formula & case & theory & remark & result \\
\hline
aqueous cleavage of the In-O bond of In(OH)2(H2O)-OSn(OH)3 (a cluster model of an oxide of In, Ga, Zn or Sn, such as IGZO or ITO) by water & extra explicit H2O: 3, medium: pure water, reaction: hydrolysis & LC-ωPBE-D3(BJ)/SMD//B3LYP-D4 & this method missed its lab check; the metal has fewer neighbors than in many solids, so may react far more easily than its film; the metal may hold too few waters; ωB97M-V's barriers on metals are below measured ones; forms with a further bridge, which can be much lower, were left out & Gibbs energy barrier at 25 °C (largest rise from the reactants or any minimum reached first) 35.8 kJ/mol; log10 of the Eyring rate per bond in s⁻¹ (25 °C, in pure water) 6.5 \\
Si-Si bond oxidation in an aqueous medium with HO$_2$⁻ as the oxidant (silicon represented by a SiH$_2$(SiH$_3$)-SiH$_3$ cluster) & stepwise oxidation mechanism, 3 additional explicit waters, etchant concentration 1 mol/L & DLPNO-CCSD(T)/CBS//B3LYP-D4 plus ωB97M-V/SMD solvation & this method missed its lab check & Gibbs energy barrier at 25 °C (largest rise from the reactants or any minimum reached first) 41.6 kJ/mol; log10 of the Eyring rate per bond in s⁻¹ (25 °C, 1 mol/L of etchant) 5.5 \\
H$_2$PO$_4$⁻-promoted Si–O bond hydrolysis of the SiO$_2$ cluster model SiF$_3$-OSiH$_3$ in water & microsolvated by 3 extra waters, 1 mol/L etchant, associative route, not the most favorable path found & LC-ωPBE-D3(BJ)/SMD//B3LYP-D4 & this method missed its lab check & Gibbs energy barrier at 25 °C (largest rise from the reactants or any minimum reached first) 59.8 kJ/mol \\
the aqueous cleavage of the Si-Si bond of SiH2-SiH2 in the ring SiH2(SiH2)3 (a cluster model of amorphous silicon) by F⁻ & 3 further explicit waters, etchant at 1 mol/L, an alternative to the lowest path found, associative path & ωB97M-V/C-PCM//B3LYP-D4 & this method missed its lab check & Gibbs energy barrier at 25 °C (largest rise from the reactants or any minimum reached first) 46.6 kJ/mol \\
aqueous cleavage of the Y-O bond of Y(OH)2(H2O)-OSi(OH)3 (a cluster model of a silicate of Y) by acid hydrolysis with H3O⁺ & 3 additional explicit water molecules, 1 M etchant, hydrolysis & PBE0-D3(BJ)/SMD//B3LYP-D4 & this method missed its lab check; the metal has fewer neighbors than in many solids, so may react far more easily than its film; the metal may hold too few waters; ωB97M-V's barriers on metals are below measured ones; forms with a further bridge, which can be much lower, were left out & Gibbs energy barrier at 25 °C (largest rise from the reactants or any minimum reached first) 34.4 kJ/mol; log10 of the Eyring rate per bond in s⁻¹ (25 °C, 1 mol/L of etchant) 6.8 \\
hydrolysis of the Si–C bond of Si(OH)F$_2$-CH$_3$ (a low-k organosilicate cluster model) in aqueous solution & +3 explicit H2O, pure H2O, associative & PBE0-D3(BJ)/SMD//B3LYP-D4 & this method missed its lab check & Gibbs energy barrier at 25 °C (largest rise from the reactants or any minimum reached first) 159.9 kJ/mol; log10 of the Eyring rate per bond in s⁻¹ (25 °C, in pure water) -15.2 \\
F⁻-assisted Si–Ge bond oxidation by H$_2$O$_2$ in water for the SiH$_2$(GeH$_3$)-GeH$_3$ cluster model of SiGe & 3 additional explicit water molecules, 1 M preassociated etchant, stepwise oxidation & PBE0-D3(BJ)/SMD//B3LYP-D4 & this method missed its lab check; ωB97M-V's barriers for Ge and SiGe are far above those from measured etch rates & Gibbs energy barrier at 25 °C (largest rise from the reactants or any minimum reached first) 94.0 kJ/mol; log10 of the Eyring rate per bond in s⁻¹ (25 °C, 1 mol/L of preassociated etchant) -3.7 \\
wet-etch reaction in which aqueous OH⁻ cleaves the Si-N bond of SiH$_2$(NH$_2$)-NHSiH$_3$ (a molecular model of polysilazane or H-rich nitride) & microsolvated by 3 extra waters, 1 mol/L etchant, associative route, not the most favorable path found & ωB97M-V/SMD//B3LYP-D4 & this method missed its lab check; ωB97M-V's Si-N barriers are far below those from measured etch rates & Gibbs energy barrier at 25 °C (largest rise from the reactants or any minimum reached first) 49.7 kJ/mol \\
breaking of the Ge-Si bond in a cluster model of SiGe, GeH$_2$(SiH$_3$)-SiH$_3$, on reaction with H$_3$PO$_4$ in the aqueous phase & reactants plus 3 explicit H2O, etchant conc. 1 M, direct non-adduct route & ωB97M-V/C-PCM//B3LYP-D4 & this method missed its lab check; ωB97M-V's barriers for Ge and SiGe are far above those from measured etch rates & Gibbs energy barrier at 25 °C (largest rise from the reactants or any minimum reached first) 193.9 kJ/mol; log10 of the Eyring rate per bond in s⁻¹ (25 °C, 1 mol/L of etchant) -21.2 \\
the aqueous cleavage of the Ge-Cl bond of Ge(OH)3-Cl by OH⁻ & 3 further explicit waters, etchant at 1 mol/L, an alternative to the lowest path found, associative path & ωB97M-V/SMD//B3LYP-D4 & this method missed its lab check & Gibbs energy barrier at 25 °C (largest rise from the reactants or any minimum reached first) 35.7 kJ/mol \\
the aqueous cleavage of the Si-N bond of Si(NHSiH3)2F-NHSiH3 (a cluster model of silicon nitride) by H3PO4 & 3 further explicit waters, etchant at 1 mol/L, associative path & ωB97M-V/C-PCM//B3LYP-D4 & this method missed its lab check; ωB97M-V's Si-N barriers are far below those from measured etch rates & Gibbs energy barrier at 25 °C (largest rise from the reactants or any minimum reached first) 47.1 kJ/mol; log10 of the Eyring rate per bond in s⁻¹ (25 °C, 1 mol/L of etchant) 4.5 \\
breaking of the In-N bond in a cluster model of InN, In(OH)$_2$(H$_2$O)-NH$_2$, on reaction with HBr in the aqueous phase & 3 more waters included explicitly, 1 mol dm⁻³ etchant with its components already associated, metal first takes up the new ligand & ωB97M-V/C-PCM//B3LYP-D4 & this method missed its lab check; the metal has fewer neighbors than in many solids, so may react far more easily than its film; the metal may hold too few waters; ωB97M-V's barriers on metals are below measured ones & Gibbs energy barrier at 25 °C (largest rise from the reactants or any minimum reached first) 40.8 kJ/mol; log10 of the Eyring rate per bond in s⁻¹ (25 °C, 1 mol/L of preassociated etchant) 5.7 \\
breaking of the Ti-O bond in a cluster model of TiO$_2$, Ti(OH)$_2$F-OTi(OH)$_3$, on reaction with HF in the aqueous phase & 3 extra explicit H2O, [etchant] = 1 M, incoming ligand coordinates to the metal first & ωB97M-V/SMD//B3LYP-D4 & this method missed its lab check; the metal has fewer neighbors than in many solids, so may react far more easily than its film; the metal may hold too few waters; ωB97M-V's barriers on metals are below measured ones; forms with a further bridge, which can be much lower, were left out & Gibbs energy barrier at 25 °C (largest rise from the reactants or any minimum reached first) 47.5 kJ/mol; log10 of the Eyring rate per bond in s⁻¹ (25 °C, 1 mol/L of etchant) 4.5 \\
hydrolysis of the Si–C bond of Si(CH$_3$)$_3$-CH$_3$ (a low-k organosilicate cluster model) in aqueous solution & +3 explicit H2O, pure H2O, direct, no adduct, not the lowest path found & ωB97M-V/C-PCM//B3LYP-D4 & this method missed its lab check & Gibbs energy barrier at 25 °C (largest rise from the reactants or any minimum reached first) 242.7 kJ/mol \\
OH⁻-induced Ge–O bond breaking in the oxidized-SiGe model compound Ge(OH)$_3$-OSi(OH)$_3$ in water & with 3 extra explicit water molecules and 1 M etchant, via an associative route & ωB97M-V/C-PCM//B3LYP-D4 & this method missed its lab check & Gibbs energy barrier at 25 °C (largest rise from the reactants or any minimum reached first) 30.4 kJ/mol; log10 of the Eyring rate per bond in s⁻¹ (25 °C, 1 mol/L of etchant) 7.5 \\
aqueous cleavage of the Si-As bond of SiH2(OH)-AsH2 (a cluster model of arsenic-doped silicon) by HF2⁻ & with 3 extra explicit water molecules and 1 M etchant, via an associative route & ωB97M-V/SMD//B3LYP-D4 & this method missed its lab check & Gibbs energy barrier at 25 °C (largest rise from the reactants or any minimum reached first) 43.8 kJ/mol; log10 of the Eyring rate per bond in s⁻¹ (25 °C, 1 mol/L of etchant) 5.1; log10 of the second-order Eyring rate constant per bond in L mol⁻¹ s⁻¹ (25 °C, dilute limit) 5.1 \\